DFT results

With DD-RSH-CAM, we obtain for substitutional iodine on the silicon site in C40 MoSi$_{2}$ an I–Mo nearest-neighbour bond length for charge -1 of 2.61 Å and a distance of the I atom from the lattice site, charge -1 of 0.16 Å.